Crystal & Symmetry & Case & Method & Remark & Magnetic moment [μB per atom] \\
\hline
Cd2Mn3O8 & C2/m, monoclinic & (110) slab, d_slab = 15.1 Å & DFT (PBEsol) & not the ground state & 0.69 \\